First-principles data

a-Ga-Zn-O (cation ratio Ga:Zn = 2:1), O atom (bonded to 2 Ga and 1 Zn at 1.87 to 1.96 Å), quenched, defect-free, sample ID 6 | HSE06 on r2SCAN geometries (remark: such values missed their lab check; a learned potential made the glass) | ¹⁷O quadrupole coupling constant (C_Q) 5.48 MHz